VMnC [Pmn2_1] by r2SCAN meta-GGA → ΔH_f -0.27 eV per atom
Sc2TiSnO6 [P-31c] by r2SCAN+rVV10 → ΔH_f -3.22 eV per atom
Hg2OS [P3] by r2SCAN+rVV10 → ΔH_f -0.43 eV per atom
Pt3RhO5 [P42/m] by r2SCAN meta-GGA → ΔH_f -0.56 eV per atom
K4ScTi3Te8 [R-3m] by r2SCAN meta-GGA → ΔH_f -1.15 eV per atom
HfTiSe3 [C2/m] by r2SCAN+rVV10 → ΔH_f -1.41 eV per atom
Bi [I-43d], spin-paired calculation by r2SCAN+rVV10 → ΔH_f 0.13 eV per atom
Heusler Ni2VGa by r2SCAN meta-GGA → ΔH_f -0.30 eV per atom